First-principles data

1. Y2Cu2GeSn (P3m1): DFT-r2SCAN (remark: doubtful) resistivity from phonons at 300 K (in the basal plane) 25.02 μΩ cm, resistivity from phonons at 300 K (along c) 86.17 μΩ cm, electron-phonon coupling constant λ 0.091, electrons' mean free path at 300 K 26.33 nm
2. Sn2AsSe (R-3m): DFT-PBEsol resistivity from phonons at 300 K (in the basal plane) 35.07 μΩ cm, resistivity from phonons at 300 K (along c) 41.74 μΩ cm, electron-phonon coupling constant λ 1.171, electrons' mean free path at 300 K 2.952 nm
3. CaHfNbIr2 (I-4m2, #119), in the CaTiNbIr2 lattice: DFT-r2SCAN resistivity from phonons at 300 K (in the basal plane) 23.64 μΩ cm, resistivity from phonons at 300 K (along c) 22.16 μΩ cm, electron-phonon coupling constant λ 0.245, electrons' mean free path at 300 K 8.369 nm
4. Ir2PdGa3 (P4/mmm): DFT-r2SCAN resistivity from phonons at 300 K (in the basal plane) 16.78 μΩ cm, resistivity from phonons at 300 K (along c) 13.86 μΩ cm, electron-phonon coupling constant λ 0.518, electrons' mean free path at 300 K 10.43 nm
5. TaSn (I4/mmm, #139), in the VSn lattice: DFT-PBEsol resistivity from phonons at 300 K (in the basal plane) 54.52 μΩ cm, resistivity from phonons at 300 K (along c) 161.4 μΩ cm, electron-phonon coupling constant λ 1.507, electrons' mean free path at 300 K 1.647 nm
6. MgZr2Rh (P4mm): DFT-r2SCAN resistivity from phonons at 300 K (in the basal plane) 18.05 μΩ cm, resistivity from phonons at 300 K (along c) 21.88 μΩ cm, electron-phonon coupling constant λ 0.221, electrons' mean free path at 300 K 11.96 nm
7. InHfZn (I4mm, #107): DFT-PBEsol resistivity from phonons at 300 K (in the basal plane) 17.56 μΩ cm, resistivity from phonons at 300 K (along c) 49.43 μΩ cm, electron-phonon coupling constant λ 0.477, electrons' mean free path at 300 K 5.996 nm
8. ThSi2-type YSi2 (I41/amd): DFT-PBEsol resistivity from phonons at 300 K (in the basal plane) 32.98 μΩ cm, resistivity from phonons at 300 K (along c) 19.76 μΩ cm, electron-phonon coupling constant λ 0.721, electrons' mean free path at 300 K 4.943 nm [measured: YSi2 (phase not stated): resistivity = 69 μΩ cm (298 K)]